DFT results

HSE06 on r2SCAN+rVV10 geometries run on (In, Sb) co-doped rutile TiO2 with 1 In and 1 Sb on Ti sites in 16 formula units, most favorable arrangement found, P1 symmetry, no external stress (remark: not checked against measurements; the rutile cell can't hold a distortion that may lower it) finished: theoretical electronic band gap = 3.4 eV
HSE06 on r2SCAN+rVV10 geometries run on Ho-substituted m-phase ZrO2 (P21/c) with a Ho cation fraction of 12.5% and a compensating O-vacancy fraction of 3.12%, fully relaxed, single Zr28Ho4O62 SQS (remark: not checked against measurements; 4f levels left out) finished: theoretical electronic band gap (counting any defect levels) = 5.1 eV
HSE06 on r2SCAN+rVV10 geometries run on Hf0.5Zr0.5O2:(Y,W) in the polar Pca2₁ phase, on 12.5% and 6.25% of cation sites respectively, fully relaxed, single Hf13Zr13Y4W2O64 SQS (remark: not checked against measurements) finished: theoretical electronic band gap (counting any defect levels) = 3.8 eV
DFT (PBEsol) run on Hf0.5Zr0.5O2 in space group Pca2₁ (No. 29), film constrained in plane to the (101) net of the polar phase, biaxially strained by -2%, own lowest-energy orientation, alloy modeled by one Hf16Zr16O64 SQS (remark: not checked against measurements) finished: theoretical electronic band gap = 4.0 eV
HSE06 on r2SCAN+rVV10 geometries run on La/Li-substituted BaTiO3 in the perovskite structure (1 Ba-site La and 1 Ba-site Li per 8 f.u.), space group P4mm, lowest-energy configuration sampled, fully relaxed at zero pressure (remark: not checked against measurements) finished: theoretical electronic band gap = 3.4 eV
DD-PBE0 on r2SCAN+rVV10 geometries run on Ga/Ta-substituted BaZrO3 in the perovskite structure (1 Zr-site Ga and 1 Zr-site Ta per 8 f.u.), space group P4/m, lowest-energy configuration sampled, fully relaxed at zero pressure (remark: not checked against measurements; its symmetry isn't settled) finished: theoretical electronic band gap = 4.7 eV
DFT (LDA) run on rock salt GaN with Be on 4.17% of the cation sites and Sn on 4.17% of the cation sites, stress-free, one quasi-random Ga44Be2Sn2N48 cell (remark: the same calculation in HSE06 missed its lab check) finished: theoretical electronic band gap (counting any defect levels) = 0.7 eV
DFT (LDA) run on La/Ta-codoped HfO2 in the antipolar Pbca phase, 6.25 cation% La and 6.25 cation% Ta, film constrained in plane to the (001) net of the polar phase, biaxially strained by -2%, own lowest-energy orientation, alloy modeled by one Hf28La2Ta2O64 SQS (remark: not checked against measurements) finished: theoretical electronic band gap (counting any defect levels) = 3.5 eV
HSE06 on r2SCAN+rVV10 geometries run on rock-salt phase of AlN containing 2.08 at.% Si (cation basis) and 2.08 at.% C (anion basis), fully relaxed, single Al47SiCN47 SQS (remark: this method missed its lab check) finished: theoretical electronic band gap (counting any defect levels) = 5.2 eV
DFT (LDA) run on lanthanum- and hydrogen-doped tetragonal HfO2 (space group P42/nmc) with La on 3.12% of the cation sites and H on 1.56% of the anion sites, fully relaxed, single Hf31LaO63H SQS (remark: not checked against measurements) finished: theoretical electronic band gap (counting any defect levels) = 4.2 eV
optB86b-vdW run on GaSe-prototype InTe (one layer) over a polar α-In2Se3-prototype Ga2Se3 monolayer, √3×√3 on 2×2 cells, rotated by 30°, the polar layer strained to fit, the polar layer's dipole towards GaSe-type InTe, which lies on its fourfold side (remark: not checked against measurements) finished: theoretical electronic band gap = 0.7 eV
HSE06 on r2SCAN+rVV10 geometries run on Pca2₁ HfO2 with 6.25% Gd on cation sites, compensated by vacancies on 1.56% of O sites, film constrained in plane to the (111) net of the polar phase, biaxially strained by +3%, own lowest-energy orientation, alloy modeled by one Hf30Gd2O63 SQS (remark: not checked against measurements; 4f levels left out) finished: theoretical electronic band gap (counting any defect levels) = 5.1 eV
HSE06 on r2SCAN+rVV10 geometries run on polar orthorhombic (Pca21) HfO2 with Sn on 6.25% of the cation sites, (001) layer, +2% biaxial strain, one quasi-random Hf30Sn2O64 structure, lowest polarization-inversion path found with no constraint on the path, 32 formula units finished: theoretical electronic band gap (at the transition state) = 5.8 eV
DFT (PBEsol) run on yttrium-doped AlN, hexagonal BN-like polymorph with planarity enforced, 8.33% cation-site doping, in-plane lattice fixed to that of wurtzite (0001) at -1% biaxial strain, one Al44Y4N48 special quasirandom structure (remark: the same calculation in HSE06 missed its lab check) finished: theoretical electronic band gap (counting any defect levels) = 2.6 eV
HSE06 on r2SCAN+rVV10 geometries run on yttrium-doped AlN, hexagonal BN-like polymorph with planarity enforced, 33.3% cation-site doping, in-plane lattice fixed to that of wurtzite (0001) at -2% biaxial strain, one Al32Y16N48 special quasirandom structure (remark: this method missed its lab check) finished: theoretical electronic band gap (counting any defect levels) = 3.1 eV
HSE06 on r2SCAN+rVV10 geometries run on Zn-Hf co-doped wurtzite GaN with 8.33% Zn and 8.33% Hf on the cation sites, Ga40Zn4Hf4N48 SQS (one configuration), (0001) film strained biaxially by 0%, homogeneous +P to -P or reverse switching through the layered hexagonal structure finished: theoretical electronic band gap (at the transition state) = 2.7 eV